Computed values

formula, symmetry, system, theory, result
Rh3Ga2Al2, "R-3m, No. 166", "substitutional lead impurity at the aluminum site, 1 in 8", r2SCAN+SOC, electronic DOS in a window of about ±0.4 eV centered on the Fermi energy 0.392 states/eV per atom
Ca2Ir2Ga, "Immm, No. 71", -, HSE06, electronic DOS in a window of about ±0.4 eV centered on the Fermi energy 0.292 states/eV per atom
Zr10NiSnSb4, "C2, No. 5", "neutral tin-on-zirconium antisite defect (6-fold site), 32-atom cell", r2SCAN-L, electronic DOS in a window of about ±0.4 eV centered on the Fermi energy 0.851 states/eV per atom
SnGe9, "I-4m2, No. 119", -, r2SCAN+SOC, electronic DOS in a window of about ±0.4 eV centered on the Fermi energy 0.028 states/eV per atom
RhNi, I41/amd, "neutral H interstitial, 36-atom cell", PBEsol, electronic DOS in a window of about ±0.4 eV centered on the Fermi energy 1.575 states/eV per atom
Ti3Ge, "I4/mmm, No. 139", -, PBEsol, electronic DOS in a window of about ±0.4 eV centered on the Fermi energy 1.145 states/eV per atom
Fe5Sb2As2, Imm2, -, PBEsol, electronic DOS in a window of about ±0.4 eV centered on the Fermi energy 0.864 states/eV per atom; spin polarization P close to the Fermi level -25.28 %; largest single-site spin moment (m_max) 2.101 Bohr magnetons; ΔH_mix relative to Fe5Sb4 (Imm2) and Fe5As4 (Imm2) 73.12 meV atom⁻¹
Zr6MnSn2, P-62m, -, HISS, electronic DOS in a window of about ±0.4 eV centered on the Fermi energy 0.759 states/eV per atom
BaCu3S3, "R-3, No. 148", "neutral vacancy on the sulfur sublattice, 28-atom cell", optB88-vdW, electronic DOS in a window of about ±0.4 eV centered on the Fermi energy 0.458 states/eV per atom
Cr5Te4Se4, "C2/m, No. 12", -, HSE06, electronic DOS in a window of about ±0.4 eV centered on the Fermi energy 0.246 states/eV per atom; spin polarization P close to the Fermi level 39.44 %; largest single-site spin moment (m_max) 3.325 Bohr magnetons
Mg3Y3Rh2Zn, P31m, "Lu substituting for Y, 1 in 9", PBEsol, electronic DOS in a window of about ±0.4 eV centered on the Fermi energy 0.640 states/eV per atom
Sr2Pd4ZnSi3, "P-4m2, No. 115", -, revTPSS, electronic DOS in a window of about ±0.4 eV centered on the Fermi energy 0.518 states/eV per atom
BaCuZn2, "R-3m, No. 166", -, HSE06, electronic DOS in a window of about ±0.4 eV centered on the Fermi energy 0.529 states/eV per atom
LaRhSi2, "P2_1/m, No. 11", "neutral vacancy on the silicon sublattice (6-fold site), 32-atom cell", r2SCAN+rVV10, electronic DOS in a window of about ±0.4 eV centered on the Fermi energy 0.446 states/eV per atom
Nb3V2C2N3, "P3m1, No. 156", "substitutional zirconium impurity at the niobium site (site 1 of 3), 1 in 12", PBEsol, electronic DOS in a window of about ±0.4 eV centered on the Fermi energy 0.539 states/eV per atom
ScNiAl, "P31m, No. 157", "neutral vacancy on the nickel sublattice (9-fold site), 27-atom cell", rev-vdW-DF2, electronic DOS in a window of about ±0.4 eV centered on the Fermi energy 0.716 states/eV per atom